Computed values

## Zn at the Σ3 (111)[1-10] symmetric tilt grain boundary in bcc Mo, most stable site, one solute atom per 0.69 nm²
r2SCAN results
r_min(Zn–Mo) measured from the solute: 2.46 angstrom
Bader charge of the Zn solute: -0.47 e
Zn solute Voronoi volume: 15.1 Å3